DFT results

Ba₂HfZrO₆ [Fm3̄m, cubic]; DFT (PBE); hole effective mass mh* harmonically averaged over directions 1.145 m0
GeSi₂N₄ [Pm, monoclinic], -0.75% biaxial strain in the (100) plane; DFT (PBE); average volume per atom 11.2 Å³ per atom
TaRuO₄ [P2₁/c, monoclinic], +3.6% uniaxial strain along [001]; DFT-LDA; largest local magnetic moment (spin contribution) 0.006 Bohr magnetons
Sr6CN2Se [P4/mmm]; DFT (PBEsol); lattice parameter a 4.971 Å; cell length c 10.05 Å; density ρ 4.312 g/cc; ⟨dNN⟩ 2.686 Å
TiTaSiGe [Pmm2, orthorhombic]; DFT (PBEsol); enthalpy of formation -0.40 eV per atom
CrTaSe4, sheet; WC; calculated energy band gap 0.00 eV
paraelectric lithium niobate [R3̄c, rhombohedral], -4.5% biaxial strain in the (0001) plane; SevenNet-0 (machine-learned potential); E_strain 35.96 meV atom⁻¹; mean in-plane stress σ∥ (positive = tensile) -12.24 GPa
SbGa₄PAs₄ [Cm, monoclinic]; DFT (PBE); enthalpy of formation -0.16 eV per atom
Dy₁₈MnFe₂Bi₆ [Amm2, orthorhombic]; DFT (PBE); enthalpy of formation -0.42 eV per atom
MoNiCuAl [Pmmm]; DFT (PBEsol); average volume per atom 12.8 Å³ per atom
InBN₂ [P4̄m2, tetragonal], +1% uniaxial strain along [110]; DFT-LDA; average volume per atom 9.8 Å³ per atom
ordered Sr₀.₅Ca₀.₅O [R3̄m, rhombohedral], +1.2% uniaxial strain along [0001]; DFT-LDA (remark: doubtful: the differences between the cells may be largely numerical noise or rounding); electron band mass 0.53 m0